Calculated properties

When a (101̄0) slab of Fe₇Co₂ (space group P3̄m1) (3.4 Å film) is calculated with PET-OMat-S (machine-learned potential), the surface energy per unit area is 2.6 J m⁻².
We ran r2SCAN on a neutral vacancy on the scandium sublattice in ScPt₃Al₂ (space group P6₃/mmc) (48-atom cell, from the pure elements) (remark: doubtful) and found that its formation enthalpy is 4.5 eV.
When a (010) film of Y2IrGe (about 8 Å thick (on the ordered crystal's own axes), with Ni for the outermost Ir) is calculated with r2SCAN, the DOS within ~0.2 eV of EF is 0.609 states/eV per atom.
We ran r2SCAN on Na₂WO₄ (sodium wolframate) (space group R3̄) and found that its formation energy from the elements is -2.3 eV/atom. Experiment gives Na2WO4 (cubic, Fd-3m) a formation enthalpy of -1547 kJ/mol (298 K).